r2SCAN meta-GGA gives La2CuGa7 in P4mm, no. 99 a shear modulus μ of 42.2 GPa, a tensile modulus of 107 GPa, a Poisson's ratio ν of 0.27, a D_calc of 6.99 g/cc, a bulk modulus of 79.1 GPa and an elastic anisotropy (universal index) of 0.48.

r2SCAN meta-GGA predicts that Nb2V3Ni in R-3m, no. 166 has a shear modulus μ of 74.8 GPa, a tensile modulus of 200 GPa, a Poisson's ratio ν of 0.34, a D_calc of 7.60 g/cc, a bulk modulus of 201 GPa and an elastic anisotropy (universal index) of 0.11.